First-principles data

Formula  Symmetry  Method  Modulus of elasticity in shear [GPa]  E [GPa]  ν  Crystallographic density D_x [g/cm3]  Incompressibility K [GPa]  Universal anisotropy index A^U
Sc4Rh3Al  P4/mmm  r²SCAN  47.0  125  0.34  6.20  127  0.77